First-principles data

Compound	Symmetry	Case	Theory	Result
Ta2GaC	R-3m	-	PBEsol	volume 14.2 Å³/atom
S6 Ta1 Ti1 V1	P3m1	lattice fixed to that of TiSnTaS₆	r2SCAN+D3(BJ)	density of electronic states g(E) within roughly 0.2 eV on either side of the Fermi level 0.427 states/eV per atom; spin polarization near the Fermi level 43.32 %; maximum local spin moment 1.295 μ_B
Mg2VO3	C2/m	-	MS1	enthalpy of formation -2.63 eV/atom
Ca3AlGa2Si2NbO14	C2	-0.5% uniaxial strain along [100]	sX-LDA	calculated bandgap energy 5.24 eV